crystal	symmetry	system	measured	method	remark	ω_max(Γ) [cm^-1]
Cs1 F2	I4/mmm	+3.6% shear, axes [110] and [001]	-	HSE06	doubtful: the cell may not be fully relaxed; without LO-TO splitting	305
As3 Ga1 In3 N1	R3m	-	-	r2SCAN	without LO-TO splitting	511
Fr2AsOCl4F	I4mm	-	-	PET-MAD-S 1.6 (machine-learned potential)	without LO-TO splitting	820
V2Se3	R-3c	-	-	r2SCAN	not the ground state; doubtful; without LO-TO splitting	306
Cd1 O3 Sr2	Immm	in the Ca2CdO3 lattice	-	r2SCAN	without LO-TO splitting	481
Au3 Cs1 Na2	P4/mmm	-	-	PBEsol	without LO-TO splitting	199
AgCuTl2S4	I-42m	+1.2% biaxial strain in the (001) plane	-	r2SCAN	without LO-TO splitting	287
Cu2 Mg2 Y1	I4/mmm	-	-	r2SCAN	without LO-TO splitting	331
Mg3BN3	P63/mmc	+1.5% biaxial strain in the (0001) plane, other dimensions held	-	PBEsol	without LO-TO splitting	1792
Ge1 Mo1 N4 Na2	I-4	under uniaxial strain of +1.6% in the [001] direction	-	r2SCAN+D3(BJ)-ATM	without LO-TO splitting	976
ordered InP0.25As0.75	P3m1	-	-	PBEsol	without LO-TO splitting	307
Au2 Cu2 La1	I4/mmm	-	-	PBEsol	without LO-TO splitting	178
Al4 N3 P1	P3m1	-	-	HSE06	without LO-TO splitting	796
Hf1 Pt3 S8	P-3m1	+1.5% (0001) biaxial strain	-	r2SCAN+D3(BJ)	without LO-TO splitting	341
Al5 Bi2 P1 Sb2	R3m	-	-	r2SCAN	without LO-TO splitting	419
Ru1 Ta2 W1	Fm-3m	-	-	HSE06	without LO-TO splitting	222
rock-salt HfC	Fm-3m	+2% biaxial strain in the (111) plane	-	PET-OMAD-S (machine-learned potential)	without LO-TO splitting	382
carbon (C)	R-3m	-	C (diamond, Fd-3m): highest zone-centre phonon 1332 cm⁻¹ (single crystal, Raman)	r2SCAN+rVV10	doubtful: the k-mesh, or the interpolation on it, may be too coarse; without LO-TO splitting	1613
Al1 B3 N4	P-43m	16 GPa	-	PBEsol	without LO-TO splitting	1070
C1 Ge3 Pb1 Si3	Pmm2	+3.6% biaxial strain parallel to (100), zero out-of-plane strain	-	r2SCAN	without LO-TO splitting	682
In2Ga2AsP2Sb	P2	+2% biaxial strain in the (100) plane	-	PBEsol	without LO-TO splitting	302
RbI2	I4/mmm	-	-	HSE06	without LO-TO splitting	175
Mo2 S1 Se2 Te3 W1	Cm	-3% (001) biaxial strain	-	rVV10	without LO-TO splitting	365
Ir3 Rh1 Ta2 Ti2	Fmmm	in the Ta2Mn2Ir3Rh lattice	-	MACE-MPA-0 (machine-learned potential)	without LO-TO splitting	249
N1 Ni3 Sn1	Pm-3m	-1.5% (111) biaxial strain	-	r2SCAN	without LO-TO splitting	519
Ca3Fe2PbO9	P-3m1	on the lattice of Ba3Fe2PbO9	-	PBEsol	without LO-TO splitting	616
ordered In0.25Ga0.75As0.25Sb0.75	R3m	-1.5% (0001) biaxial strain	-	PBEsol	without LO-TO splitting	246
V2AlC MAX phase	P63/mmc	-1% biaxial strain in the (11-20) plane	-	HSE06	without LO-TO splitting	732
As2 Ba1 Co1 Ni1	I-4m2	-	-	HSE06	doubtful: it relaxed to a cell whose proportions differ from the given one's by over 8%; without LO-TO splitting	246
As1 Bi1 Ga1 In1	P-4m2	in the InGaAsSb lattice	-	HSE06	without LO-TO splitting	242
F1 H1 O1 Zn1	Pnma	-	-	PET-OMat-S (machine-learned potential)	without LO-TO splitting	3533
I1 Pb1 Te1 Tl1	R3m	-	-	PET-OMAD-S (machine-learned potential)	without LO-TO splitting	110